DFT results

DFT-r2SCAN gives Mn₂CoRh₉ in P4/mmm, No. 123 a field gradient Vzz (Mn) of -0.60 ×10²¹ V/m², a field gradient's asymmetry (Mn) of 0.00, a quadrupole coupling size (Mn) of 4.80 MHz, a highest NQR line (Mn) of 1.44 MHz, a field gradient Vzz (Co) of 3.46 ×10²¹ V/m² and a field gradient's asymmetry (Co) of 0.00. DFT-r2SCAN gives Cu3Ge in P63/mmc a volume of 12 Å³ per atom. DFT-r2SCAN predicts that Na₄Au₂AsP in Amm2, No. 38 has a mean Bader basin volume (Na) of 10.1 Å³, a mean Bader basin volume (Au) of 31.1 Å³, a mean Bader basin volume (As) of 37.7 Å³ and a mean Bader basin volume (P) of 34.9 Å³. DFT-r2SCAN predicts that PbPaF₆ in Fm3̄m, No. 225 has an electrons per atom (filled shells, Pb 6s) of 1.9, a band centre from the valence band top (filled shells, Pb 6s) of -8.03 eV, an electrons per atom (filled shells, Pb 6p) of 0.6, a band centre from the valence band top (filled shells, Pb 6p) of -7.39 eV, an electrons per atom (filled shells, Pa 6d) of 1.1 and a band centre from the valence band top (filled shells, Pa 6d) of -7.11 eV. r²SCAN+rVV10 predicts that La₄BiTeS₂ in Imma, No. 74 has a colour CIELAB (L*) of 58, a colour CIELAB (a*) of -2, a colour CIELAB (b*) of -4 and a colour CIELAB (C*) of 5. DFT-r2SCAN gives Li14Tc2N9 in P-3 a magnetisation of 0.046 T and a spin polarisation at Fermi level of 98 %. r²SCAN+rVV10 predicts that Tl₃YPu₂Se₆ in C2/m, No. 12 has a calculated least direct gap of 0.84 eV and a calculated band gap with spin-orbit coupling of 0.71 eV. DFT-r2SCAN predicts that VCrCo in P4/nmm has a volume of 12 Å³ per atom. r²SCAN+rVV10 gives C₁₀H₂₀MoN₂O₂ in P1̄, No. 2 an electron mass (at 20° from a) of 26 m_e. DFT-HSE06 gives GdMgB₅O₁₀ in P2₁/c, No. 14 a calculated least direct gap of 7.79 eV. DFT-r2SCAN predicts that hexagonal close-packed platinum has a states at Fermi level with spin-orbit coupling of 1.45 per eV per atom and a cohesive energy with spin-orbit coupling of 5.09 eV/atom. When Pt (phase not stated) is measured, the cohesive energy is 566 kJ/mol (standard atomisation enthalpy at 298 K). DFT-r2SCAN gives NbNi₈ in I4/mmm, No. 139 an electrons per atom (filled shells, Nb 4d) of 4.4, a band centre from the Fermi level (filled shells, Nb 4d) of -3.57 eV, an electrons per atom (filled shells, Ni 3d) of 8.8 and a band centre from the Fermi level (filled shells, Ni 3d) of -2.14 eV. r²SCAN+rVV10 predicts that NaNpSe₂ in R3̄m, No. 166 has a cohesive energy of 4.60 eV/atom, a density of 6.51 g/cm³ and a formation energy with spin-orbit coupling of -1.685 eV/atom. DFT-r2SCAN predicts that AgIrF5 in C2/c has an elastic constant (C11) of 62.2 GPa, an elastic constant (C12) of 11.2 GPa, an elastic constant (C13) of 32.0 GPa, an elastic constant (C22) of 59.5 GPa, an elastic constant (C23) of -1.7 GPa and an elastic constant (C33) of 87.6 GPa. r²SCAN+rVV10 shifted to the HSE06 gap gives Cs₂NaGdSb₂ in Ibam, No. 72 a calculated onset above band gap of 0.37 eV, an onset of direct absorption at 10 per μm of 2.21 eV, a direct absorption at 589 nm of 1.6 per μm and an efficiency of an ideal solar cell 0.5 μm thick by direct absorption of 19.8 %. DFT-r2SCAN gives ZrTi₃Zn in Cmcm, No. 63 a mean Bader charge (Zr) of 0.68 e, a mean Bader charge (Ti) of 0.31 e and a mean Bader charge (Zn) of -1.61 e. DFT-r2SCAN gives Zr₄C₂ON in P2/m, No. 10 an elastic constant (C44) of 160 GPa, an elastic constant (C55) of 161 GPa, an elastic constant (C66) of 154 GPa, an elastic constant (C15) of -17.6 GPa, an elastic constant (C25) of 17.1 GPa and an elastic constant (C35) of 2.7 GPa. r²SCAN+U gives Co2P5O16 in P2/c an elastic constant (C11) of 118 GPa, an elastic constant (C12) of 26.5 GPa, an elastic constant (C13) of 5.9 GPa, an elastic constant (C22) of 115 GPa, an elastic constant (C23) of 4.9 GPa and an elastic constant (C33) of 152 GPa. r²SCAN+rVV10 predicts that KCeAgTe3 in P21/m has a volume of 34 Å³ per atom. DFT-r2SCAN gives YAu₂Ga in R3̄m, No. 166 a resistivity times mean free path along worst axis of 14.6 ×10⁻¹⁶ Ω m². DFT-r2SCAN gives VCr₅Rh₆ in Immm, No. 71 a states at the Fermi level per eV per atom of its element (V 3d) of 1.08, a states at the Fermi level per eV per atom of its element (Cr 3d) of 0.90 and a states at the Fermi level per eV per atom of its element (Rh 4d) of 0.58. DFT-r2SCAN gives FrCo₅Se₈ in C2/m, No. 12 a net moment of 0.0 μB per atom. r²SCAN+rVV10 predicts that KNaPbCl6 in P-31c has a mean Bader charge (K) of 0.88 e, a mean Bader charge (Na) of 0.88 e, a mean Bader charge (Pb) of 1.78 e and a mean Bader charge (Cl) of -0.59 e. r²SCAN+U predicts that TlInPuCl₆ in Pc, No. 7 has an electrons per atom (filled shells, Tl 6s) of 2.0, a band centre from the valence band top (filled shells, Tl 6s) of -3.18 eV, an electrons per atom (filled shells, Tl 6p) of 0.6, an electrons per atom (filled shells, In 5s) of 1.9, a band centre from the valence band top (filled shells, In 5s) of -1.44 eV and an electrons per atom (filled shells, In 5p) of 0.6. DFT-r2SCAN predicts that Nb5Co in Cmmm has a mean Bader basin volume (Nb) of 17.0 Å³ and a mean Bader basin volume (Co) of 16.1 Å³. r²SCAN+rVV10 gives Rb₂ScPuSe₄ in P2/m, No. 10 a volume of 29 Å³ per atom. DFT-r2SCAN gives CaRhIrGa2 in P4/nmm an electrons per atom (filled shells, Rh 4d) of 8.5, a band centre from the Fermi level (filled shells, Rh 4d) of -2.16 eV, an electrons per atom (filled shells, Ir 5d) of 8.3, a band centre from the Fermi level (filled shells, Ir 5d) of -2.50 eV, an electrons per atom (filled shells, Ga 4s) of 1.2 and a band centre from the Fermi level (filled shells, Ga 4s) of -6.85 eV. r²SCAN+rVV10 gives Fr2ZrAg2Po4 in C222 a mean Bader basin volume (Fr) of 43.9 Å³, a mean Bader basin volume (Zr) of 18.0 Å³, a mean Bader basin volume (Ag) of 26.0 Å³ and a mean Bader basin volume (Po) of 48.6 Å³. GW (G0W0 from r²SCAN) gives rock-salt MgSe in Fm-3m a calculated band gap of 3.5 eV. As measured, MgSe (zinc blende, F-43m) has a band gap of 4.05 eV (300 K). DFT-r2SCAN gives La₆In₅Al in Immm, No. 71 a volume of 30 Å³ per atom. DFT-r2SCAN predicts that ordered Rb₀.₅K₀.₅F in R3̄m, No. 166 has an energy above hull of 5 meV/atom, a cohesive energy of 3.73 eV/atom and a density of 3.29 g/cm³. DFT-r2SCAN predicts that BaAmO3 in Imma has a net moment of 1.0 μB per atom.